First-principles data

When a beryllium substitutional on aluminum in Al7InN8 [Cm] (an ordered alloy, on the 4b site with 4 N neighbours at a mean 1.89 Å) is calculated with DFT-HSE06 (remark: a further charge may be stable; not checked against measurements), the highest thermodynamically stable charge state is 0.00 e and the lowest stable charge state is -1 e.
We ran DD-RSH-CAM on a bromine substitutional on nitrogen in β-Si3N4 (on the 2c site with 3 Si neighbours at a mean 1.73 Å) (remark: a further charge may be stable) and found that its highest thermodynamically stable charge state is 2 e and its lowest stable charge state is 0.00 e.